According to SevenNet-l3i5 (machine-learned potential), Ni5Co3Si4 (space group P3m1) (remark: without LO-TO splitting) has a maximum zone-center phonon frequency (no LO-TO splitting) of 432 cm^-1.

According to DFT-r2SCAN, In3AgZn2Ba6 (space group Immm) has a calculated density of 5.312 g/cm3, a nearest-neighbor distance averaged over all atoms of 3.605 Å and an avg. NN distance at the Ag site (8 neighbors) of 3.613 Å.

At the DFT-PBEsol level, CrV2ZrC4 (space group R3m) shows a density of electronic states g(E) within roughly 0.2 eV on either side of the Fermi level of 0.579 states/eV per atom, a near-EF spin polarization of 16.82 % and a largest on-site spin moment of 1.072 μ_B.

At the MACE-MPA-0 (machine-learned potential) level, cubic perovskite strontium nickelate shows a volume per atom of 11.8 Å³ per atom.

At the DFT-r2SCAN level, HfAl2BaO6 (space group R32) shows a volume per atom of 10.8 Å³ per atom.

According to HSE12, MoTi2C2 (space group P-6m2) has a density of electronic states g(E) within roughly 0.2 eV on either side of the Fermi level of 0.267 states/eV per atom.

According to r2SCAN+SOC, Zr10PdPt (space group C2/m) has a ΔEf of -0.26 eV/atom.

According to HISS, NiY5Se4 (space group I4/m) (+2.4% biaxial strain in the (001) plane) has a density of electronic states g(E) within roughly 0.2 eV on either side of the Fermi level of 0.581 states/eV per atom, a strain energy of 12.68 meV atom⁻¹ and an average in-plane stress (tensile positive) of 3.211 GPa.

According to MACE-MPA-0 (machine-learned potential), Ga3NAs2 (space group Imm2) has a volume per atom of 19.3 Å³ per atom.

According to r2SCAN+D3(BJ), C10H6Br2AuI4N2 (space group P-1) has a ΔEf of -0.01 eV/atom.

At the DFT-PBEsol level, AlTa2V3 (space group P4/mmm) shows a bulk modulus B0 of 178 GPa.

At the PET-OMat-S (machine-learned potential) level, SrNi2O3 (space group Cmmm) shows a polycrystalline shear modulus in the Voigt-Reuss-Hill approximation of 50.35 GPa, a Young's modulus E in the Hill approximation of 125.6 GPa, a Voigt-Reuss-Hill Poisson ratio ν_VRH of 0.248, a polycrystalline longitudinal elastic wave velocity vl of 5.357 km/s, a shear sound speed (polycrystalline) of 3.103 km/s and an elastic Debye temperature θD of 431.8 K.

At the DFT (LDA) level, Nb2BiKO6 (space group I-42m) shows a volume per atom of 12.6 Å³ per atom.

At the HISS level, RhFeSrAs2 (space group F222) (I-4m2 order) shows a calculated energy gap of 0.00 eV.

At the MACE-MPA-0+D3(BJ) (machine-learned potential) level, ordered Ga0.4Al0.6P (space group Cm) shows a volume per atom of 20.2 Å³ per atom.

According to r2SCAN+D3(BJ), Pt3SnS4Se4 (space group P3m1) (at 2 GPa) has a density of electronic states g(E) within roughly 0.4 eV on either side of the Fermi level of 0.140 states/eV per atom.